DFT results

According to RPBE ΔSCF on r2SCAN+rVV10 geometries, a surface Pt atom (bonded to H and 9 Pt; 0.1 Å above the adsorbate-free surface's top heavy atom) beside reacted SiH2I2 (split into SiH (on Pt), H (on Pt) and 2 × I (on Pt)) on bare Pt(111) (coverage 0.94 per nm²) (remark: its lab check passed, but had no case like this; other products may be lower) has a Pt 4f7/2 BE (vs. EF, one-point calibration to experiment) of 70.97 eV and a Pt 4f7/2 binding energy shift relative to the substrate peak of -0.09 eV.